MgGeN$_2$ (space group R3m), ε$_{biax}$ = +2% in the (0001) plane; DFT-LDA; strain energy per atom: 9.744 meV per atom; mean in-plane normal stress in the tension-positive convention: 6.413 GPa
BaS$_2$ (space group C2/c), ε$_{biax}$ = +1% in the (001) plane; WC; strain energy per atom: 0.993 meV per atom; mean in-plane normal stress in the tension-positive convention: 0.547 GPa
SnPb$_3$S$_4$ (space group P4/mmm), ε$_{biax}$ = +1.6% in the (110) plane; DFT-LDA; strain energy per atom: 6.164 meV per atom; mean in-plane normal stress in the tension-positive convention: 2.429 GPa
Hf2TiSe4Te2 (space group P3m1), +0.8% biaxial strain in the (0001) plane; r²SCAN+D3(BJ); strain energy per atom: 1.232 meV per atom; mean in-plane normal stress in the tension-positive convention: 1.012 GPa
ordered Al$_{0.75}$Sc$_{0.25}$N (space group P-43m), uniaxial strain ε = +1.6% along [110]; DFT (PBE); strain energy per atom: 1.927 meV per atom; σ (uniaxial, tension positive): 3.343 GPa
AlIrRuTi (space group P4mm), uniaxial strain ε = +3% along [001]; DFT (PBE) (remark: doubtful); strain energy per atom: 12.73 meV per atom
YLaO$_3$ (space group P3m1), ε$_{biax}$ = +2% in the (0001) plane; PET-MAD-S 1.6 (machine-learned potential); strain energy per atom: 8.688 meV per atom; mean in-plane normal stress in the tension-positive convention: 4.542 GPa
Fe9PtSn2 (space group Cmmm), +3.6% uniaxial strain along [100]; MACE-MPA-0 (machine-learned potential); strain energy per atom: 7.407 meV per atom; σ (uniaxial, tension positive): 4.186 GPa